DFT results

Crystal	Symmetry	System	Functional	Calculated widest band gap in the vicinity of the Fermi level [eV]	Calculated highest occupied to lowest unoccupied eigenvalue gap [eV]
HfZrS2Se2	P21/m	neutral Hf vacancy, 24-atom cell	HSE06+D3	1.472	1.472